First-principles data

## Ag2SiTe3 [Imm2]
DFT (r2SCAN) results
maximum first-shell Te–neighbour separation r_max: 2.798 Å

## ZrTaSnSe6 (zirconium tantalum tin selenide) [Cm]
DFT (r2SCAN) results
remark: doubtful: it includes the strain energy of another functional's geometry
ΔH_f: -0.94 eV atom⁻¹

## InGaAsSb [Pmmn], fixed InAlAsSb cell
DFT-PBEsol results
remark: doubtful
D(E) averaged from about 0.2 eV below to about 0.2 eV above E_F: 0.414 states/eV per atom

## C6H14AgN4O12 [P-1], +2% biaxial strain in the (001) plane
vdW-DF3-opt2 results
computed band gap: 0.00 eV